## Rh₄Co in C2/m
LDA results
remark: doubtful: it includes the strain energy of another functional's geometry
enthalpy of formation: 0.1 eV per atom

## HfSbTe₄ in C2/m, sheet, 1 ML
rVV10 results
enthalpy of formation: -0.2 eV per atom

## WV3Se8 in Cm
HSE06+D3(BJ) results
remark: doubtful: it includes the strain energy of another functional's geometry
enthalpy of formation: -0.8 eV per atom

## RuPt₂Ni₂Al₅ in P4mm
PBEsol results
enthalpy of formation: -0.8 eV per atom